{"formula": "gaseous SbOCl2⁺", "case": "singlet, rearranged, cation of: dichlorooxoantimony", "xc": "ωB97X-D3(BJ)", "Hirshfeld charge on the Sb atom [e]": 0.88, "Hirshfeld charge on the O atom [e]": -0.18, "least positive Hirshfeld charge on one Cl atom [e]": 0.02, "most positive Hirshfeld charge on one Cl atom [e]": 0.27}
{"formula": "gaseous Sb(SiMe3)3⁻", "case": "doublet, anion of: tris(trimethylsilyl)antimony", "xc": "ωB97X-D3(BJ)", "remark": "the ion is at best metastable", "Hirshfeld charge on the Sb atom [e]": -0.26, "least positive Hirshfeld charge on one trimethylsilyl ligand [e]": -0.38, "most positive Hirshfeld charge on one trimethylsilyl ligand [e]": -0.18, "Hirshfeld spin population on the Sb atom": 0.32, "lowest Hirshfeld spin population on one trimethylsilyl ligand": 0.06, "highest Hirshfeld spin population on one trimethylsilyl ligand": 0.56}